Simulation summary

At the r2SCAN meta-GGA level, orthorhombic Sr2SnO4 (Cmce) shows a hole mass (harmonic mean over directions) of 2.196 m_e.
At the r²SCAN+rVV10 level, a 2D sheet of monoclinic MnPdO4 (C2/m) (1-layer-thick film) (remark: not the ground state; doubtful) shows a hole mass (harmonic mean over directions) of 3.335 m_e.
At the mTASK level, monoclinic CsHg2TlTe2Se2 (C2) (remark: doubtful) shows a hole mass (harmonic mean over directions) of 1.812 m_e.
At the TASK level, orthorhombic Na2LiLu3Rh3Sb3 (Imm2) shows a hole mass (harmonic mean over directions) of 0.139 m_e.
According to MVS, orthorhombic Ga2Te5 (Cmc21) has a hole mass (harmonic mean over directions) of 0.502 m_e.
At the GGA-PBEsol level, tetragonal CaMgSi2P4 (I-4) shows a hole mass (harmonic mean over directions) of 0.499 m_e.
According to LAK, SrCaY4O8 (F-43m) has a hole mass (harmonic mean over directions) of 1.674 m_e.
At the WC level, monoclinic Ag2Al2SeS3 (C2) (remark: doubtful) shows a hole mass (harmonic mean over directions) of 1.100 m_e.
According to DFT-LDA, rhombohedral Li2TeI6 (R-3) has a hole mass (harmonic mean over directions) of 0.931 m_e.
At the HSE06 hybrid DFT level, monoclinic Zr8Pd5Pt3Sn2Ge2Si4 (Cm) shows a hole mass (harmonic mean over directions) of 0.464 m_e and an energy of mixing from Zr4Pt4SnGeSi2 and Zr4Pd4SnGeSi2 in the Pm structure of -0.845 meV/atom.
At the DFT-LDA level, triclinic MgGa2Se2Te2 (P1) shows a hole mass (harmonic mean over directions) of 0.587 m_e.
At the r²SCAN+rVV10 level, monoclinic In2Al3As5 (Cm) shows a hole mass (harmonic mean over directions) of 0.212 m_e.
At the GGA-PBEsol level, monoclinic PbGe2Se2Te (Cm) (remark: doubtful) shows a hole mass (harmonic mean over directions) of 0.198 m_e.
According to r²SCAN+rVV10, monoclinic Ag2Cr2SiS6 (C2/m) (remark: not the ground state) has a hole mass (harmonic mean over directions) of 1.195 m_e and a largest spin moment on one atom of 2.851 μB.
According to MS-PBEl, monoclinic HgP2 (Cm) has a hole mass (harmonic mean over directions) of 1.609 m_e.
According to HSE06+D3, Si2OSe3 (C2/m) has a hole mass (harmonic mean over directions) of 1.794 m_e.